Simulation summary

- InAlPAs [I212121], neutral F interstitial, 32-atom cell, from the pure elements: vdW-DF2 (remark: doubtful: it includes the strain energy of another functional's geometry) ΔE_f -2.11 eV
- Mg2Al2Se3Te2 [P-3m1], neutral Al-on-Mg antisite, 36-atom cell: HSE06+D3(BJ) calculated E_LUMO − E_HOMO 0.000 eV
- Cd10S2Te3Se5 [Pm]: r2SCAN formation enthalpy -0.68 eV/atom
- LaCuGa [P-62m]: r2SCAN atomic volume 20.8 Å3/atom
- Sr4N2HBr [R-3m], point defect V_H^0, 32-atom cell, μ_i = μ_i(pure element): PBEsol ΔE_f 1.12 eV
- dimagnesium germanide (Mg2Ge) [P31m], point defect Pb_Mg (4-fold site), sublattice concentration 1/18: PBEsol density of states N(E) averaged over approximately E_F ± 0.4 eV 0.291 states/eV per atom
- HfTi3S8 [R-3m]: MACE-MPA-0 (machine-learned potential) bulk modulus B_0 48 GPa
- Nb2WCo9 [P4/mmm], point defect Ta_Nb, sublattice concentration 1/8: PBEsol energy of substitution -0.28 eV